| Crystal | Symmetry | Case | Method | Result |
|---|---|---|---|---|
| PtPb2 | Fm-3m | fixed PtIn2 cell | DFT-LDA | lowest optical phonon at the zone centre (negative if imaginary) 137.9 cm⁻¹ |
| ScInGa2N4 | C2/m | - | DFT (r2SCAN) | lowest optical phonon at the zone centre (negative if imaginary) 123.8 cm⁻¹; mean lattice thermal conductivity at 300 K 7.420 W/(m K); mean lattice thermal conductivity at 300 K with a single isotope of each element 7.439 W/(m K) |
| MgRh2PtB | P4/mmm | - | AM05 | lowest optical phonon at the zone centre (negative if imaginary) 95.98 cm⁻¹ |
| AuFe2Zn | P4/mmm | - | DFT (PBEsol) | lowest optical phonon at the zone centre (negative if imaginary) 123.5 cm⁻¹ |
| Be2Cd2S3Te | R3m | - | DFT (r2SCAN) | lowest optical phonon at the zone centre (negative if imaginary) 33.54 cm⁻¹ |
| La2AsBi | R-3m | - | DFT (r2SCAN) | lowest optical phonon at the zone centre (negative if imaginary) 88.34 cm⁻¹ |
| ZrAu | P4/nmm | - | DFT (PBEsol) | lowest optical phonon at the zone centre (negative if imaginary) 93.19 cm⁻¹ |
| Cs2MgI2Cl2 | I4/mmm | -2.25% uniaxial strain along [100] | r2SCAN+D3(BJ)-ATM | lowest optical phonon at the zone centre (negative if imaginary) 36.72 cm⁻¹; mean electronic relative permittivity 3.046; long-wavelength refractive index (mean over directions) 1.745 |
| Ca2PtO4 | Imma | - | PET-MAD-S 1.6 (machine-learned potential) | lowest optical phonon at the zone centre (negative if imaginary) 106.3 cm⁻¹ |
| Zr3RhPd2Al3 | P-62m | - | DFT (PBEsol) | lowest optical phonon at the zone centre (negative if imaginary) 109.5 cm⁻¹ |
| CdZn3SeTe3 | Amm2 | biaxially strained by +0.5% in the (010) plane | DFT (PBEsol) | lowest optical phonon at the zone centre (negative if imaginary) 37.82 cm⁻¹ |
| SrScAgSe3 | Cmcm | - | SevenNet-0 (machine-learned potential) | lowest optical phonon at the zone centre (negative if imaginary) 36.64 cm⁻¹ |
| Zn3Pb2SiP6 | C2 | - | DFT (r2SCAN) | lowest optical phonon at the zone centre (negative if imaginary) 58.18 cm⁻¹ |
| Ti3InN | Pm-3m | biaxially strained by -1% in the (001) plane | DFT (r2SCAN) | lowest optical phonon at the zone centre (negative if imaginary) 163.1 cm⁻¹ |
| Co3Al | Fm-3m | - | EAM (force field) | lowest optical phonon at the zone centre (negative if imaginary) 257.4 cm⁻¹ |
| Cs2ScAlTe4 | C2 | - | DFT (PBEsol) | lowest optical phonon at the zone centre (negative if imaginary) 26.21 cm⁻¹; mean electronic relative permittivity 5.089; long-wavelength refractive index (mean over directions) 2.256 |